Computed values

Tl2TiI4Cl2 (C2/m) was studied in r²SCAN+SOC, where its valence spin splitting equals 0.00 meV, its valence spin splitting coefficient α equals 0.00 eV Å, its conduction spin splitting equals 0.00 meV and its conduction spin splitting coefficient α equals 0.00 eV Å. La2CdO4 (C2/m) was studied in r²SCAN+SOC, where its valence spin splitting equals 0.00 meV, its valence spin splitting coefficient α equals 0.00 eV Å, its conduction spin splitting equals 0.00 meV and its conduction spin splitting coefficient α equals 0.00 eV Å.